{"formula": "gaseous CuH(CH3)Cl", "xc": "ωB97X-D3(BJ)", "remark": "a species has a lower, rearranged form", "molecular dipole moment [D]": 4.50}